Relaxed structures from a DFT study of WCl5 adsorbed on bare bixbyite Y2O3(111)

They can include metastable forms and reference structures, such as a clean host or a free molecule. Learned potentials proposed many of the starting structures, and made any amorphous part.

A slab (Cl5O72WY48, net moment 1 μB), relaxed in r2SCAN+rVV10 with the first 40 atoms held:
126
Lattice="14.9658 0 0 -7.4829 12.9608 0 0 0 29" pbc="T T F"
O -0.028 6.558 5
O -1.793 9.699 5
O 1.81 9.658 5.001
O 3.585 6.307 5.317
O -3.818 6.697 5.316
O 0.222 12.912 5.317
O 9.199 3.11 5.449
O 7.665 6.412 5.45
O 10.955 0.029 5.457
O 5.573 3.434 5.451
O 2.027 3.454 5.459
O 9.457 9.473 5.458
Y 7.277 2.026 5.811
Y 9.565 5.29 5.811
Y 5.596 5.64 5.811
Y -0.003 8.639 5.75
Y -1.866 5.791 5.893
Y 3.393 8.45 5.894
Y -1.538 11.675 5.894
Y 11.103 2.109 6.04
Y 3.754 2.286 6.041
Y 1.62 5.535 6.039
Y 7.582 8.562 6.041
Y -3.504 8.785 6.039
Y 1.873 11.597 6.039
Y 0.318 2.337 6.259
Y -5.621 11.512 6.259
Y 5.294 12.068 6.259
O 1.976 0.774 6.368
O 13.301 1.325 6.368
O 7.161 10.857 6.368
O 5.379 0.816 6.641
O 11.563 4.25 6.64
O 5.496 7.889 6.642
O -0.355 4.382 6.806
O 3.86 10.463 6.805
O -3.515 11.072 6.805
O -1.696 7.598 7.076
O 1.743 7.694 7.076
O -0.058 10.624 7.076
O 7.543 2.296 7.973
O 5.673 5.281 7.981
O 9.2 5.406 7.972
O 11.001 1.9 8.206
O 3.624 2.481 8.217
O 7.811 8.577 8.213
O 0.296 2.099 8.446
O 2.01 5.133 8.359
O -4.062 8.66 8.362
O -5.79 11.648 8.446
O 2.026 12.138 8.352
O 5.503 12.157 8.441
Y 2.142 0.874 8.822
Y 5.584 1.351 8.817
Y 13.129 1.407 8.844
Y 11.014 4.166 8.805
Y 5.841 7.464 8.811
Y 7.168 10.669 8.836
Y 0.007 4.32 9.017
Y 7.477 4.332 9.019
Y -3.725 10.786 9.026
Y 3.721 10.804 9.035
Y 9.111 1.195 9.18
Y 3.943 4.487 9.232
Y 1.824 7.249 9.212
Y 9.375 7.302 9.224
Y -2.146 7.731 9.186
Y 0.283 10.927 9.205
O -0.283 6.511 9.592
O 1.968 9.455 9.633
O -1.708 9.908 9.569
O -2.007 3.509 9.675
O 5.44 9.473 9.682
O -3.429 12.941 9.712
O 7.144 0.083 9.83
O 11.307 6.144 9.819
O 3.959 6.74 9.829
O 5.742 3.255 10.049
O 9.285 3.376 10.038
O 7.405 6.37 10.059
O 13.188 0.937 10.973
O 1.717 1.026 10.97
O 7.554 10.965 10.958
O 0.365 4.25 11.233
O 9.503 0.776 11.337
O -3.873 10.603 11.328
O 3.589 11.154 11.251
O 3.396 4.385 11.415
O 9.597 7.865 11.386
O -1.985 7.814 11.546
O 0.213 10.757 11.529
O 1.646 7.342 11.673
Y -0.314 6.295 11.78
Y 2.135 9.58 11.846
Y -1.833 9.94 11.795
Y 7.577 0.108 11.987
Y -1.635 3.107 11.989
Y 11.204 6.364 11.994
Y 3.837 6.549 12.003
Y 5.592 10.003 11.994
Y -4.066 12.839 11.974
Y 11.545 0.183 12.206
Y 1.863 2.854 12.155
Y 9.379 3.039 12.208
Y 5.408 3.362 12.218
Y 7.672 6.63 12.226
Y 9.02 9.927 12.172
Y 14.928 0.005 12.271
O 7.313 2.235 12.471
O -2.04 5.188 12.553
O 9.376 5.229 12.561
O 5.759 5.545 12.569
O 3.986 8.627 12.554
O 3.851 1.897 12.68
O 11.37 2.348 12.708
O 7.262 8.707 12.723
O 0.022 2.081 13.015
O -5.721 11.938 13.002
O 5.671 11.933 13.034
O -1.821 12.056 13.141
Cl 1.029 12.004 14.337
Cl -1.423 9.377 14.445
W -1.515 11.858 14.937
Cl 6.01 1.127 15.443
Cl -3.702 11.644 15.522
Cl -0.672 11.214 16.978
